DFT results

1. InP(001) 2×2 surface under H coverage, neutral Sb atom on P's site, 1 H/dimer, cell area 1.39 nm²: RPBE//r2SCAN+rVV10 (remark: r2SCAN+rVV10 missed its lab check) segregation energy from the ninth atomic layer to the top atomic layer (a covered site) (negative if favourable) -0.05 eV, segregation energy from the ninth atomic layer to the top atomic layer (a threefold site next to one anion) (negative if favourable) -0.74 eV, segregation energy from the ninth atomic layer to the third atomic layer (negative if favourable) -0.45 eV, segregation energy from the ninth atomic layer to the fifth atomic layer (negative if favourable) -0.04 eV, segregation energy from the ninth atomic layer to the seventh atomic layer (negative if favourable) -0.08 eV
2. InP(001) 2×2 surface under H coverage, neutral Te atom on P's site, 1 H/dimer, cell area 1.39 nm²: rev-vdW-DF2//r2SCAN+rVV10 (remark: r2SCAN+rVV10 missed its lab check; includes a rearrangement of the surface) segregation energy from the ninth atomic layer to the top atomic layer (a covered site) (negative if favourable) 0.21 eV